Computed values

In2GaAlO6 in Cm (-2% biaxial strain in the (001) plane) was studied in DFT-PBEsol, where its a-axis length equals 11.89 Å, its lattice constant b equals 3.064 Å, its lattice constant c equals 6.481 Å, its theoretical density equals 6.150 g/cm^3, its average nearest-neighbor distance ⟨dNN⟩ equals 1.927 Å and its shortest bond length from In to its first coordination sphere equals 1.978 Å.
Within DFT-r2SCAN, monoclinic Y₃Sc₂AlN₆ in Cm (+0.8% (100) biaxial strain) is found to have an a-axis length of 14.57 Å, a lattice constant b of 3.285 Å, a lattice constant c of 6.585 Å, a theoretical density of 5.050 g/cm^3, an average nearest-neighbor distance ⟨dNN⟩ of 2.226 Å and a shortest bond length from Sc to its first coordination sphere of 2.196 Å.